| compound | symmetry | functional | calculated band gap [eV] |
|---|---|---|---|
| Na2PtAs2 | Cmcm | DFT-HSE06 | 0.0 |
| CaO<sub>2</sub> | C2/c, #15 | DFT-HSE06 | 5.3 |
| TeSe<sub>5</sub> | C2, #5 | DFT-HSE06 | 1.4 |
| Al<sub>4</sub>Ga<sub>2</sub>O<sub>9</sub> | C2/c, #15 | DFT-HSE06 | 6.4 |